DFT results

Formula	Space group	Case	Theory	Remark	Solution energy at the highest saddle (against bulk Cr) [eV]
TaN (tantalum nitride)	P-62m, hexagonal	Cr diffusing interstitially	r2SCAN	not checked against measurements; may not be converged with the cell's size; a lower path may be missing	9.28